We ran MACE-MPA-0 (machine-learned potential) on LaCePt2In6 [Amm2] and found that its maximum zone-centre vibrational frequency of the computational cell is 197.1 cm-1. When La3P2Te [Immm] is calculated with GGA-PBEsol (remark: without LO-TO splitting), the highest phonon wavenumber at q = 0 (without LO–TO splitting) is 250 cm-1. When Na2S5 [C2/m] is calculated with SevenNet-l3i5 (machine-learned potential), the polycrystalline shear modulus in the Voigt-Reuss-Hill approximation is 7.75 GPa, the E_VRH is 20.94 GPa, the νH is 0.352, the longitudinal sound velocity vl (polycrystalline) is 3.937 km/s, the polycrystalline shear wave velocity is 1.881 km/s and the elastic-constant Debye temperature TD is 223.6 K. We ran HSE on Cs2GeCl5Br [I4mm] (+1.6% uniaxial strain along [110], other dimensions held) and found that its calculated lowest direct band-gap energy E_dir is 3.238 eV. When NiPt₂Fe [P4/mmm, #123] is calculated with LDA (remark: doubtful: it includes the strain energy of another functional's geometry), the mixing enthalpy with respect to Pm3̄m Ni₃Fe and Pm3̄m Pt₃Fe is -33.76 meV/atom. When TiTaW₂ [F4̄3m, #216] is calculated with vdW-DF3-opt2, the electronic density of states near the Fermi level (within about 0.2 eV) is 1.117 states/eV per atom and the average Fermi velocity is 5.276 10⁵ m/s. We ran GGA-PBEsol on Al₃PBiSb [P3m1, #156] and found that its volume per atom is 27 Å^3/atom. We ran LDA on Mg₂Cd₂ZnSe₅ [I4̄m2, #119] and found that its ΔEf is -0.8 eV/atom.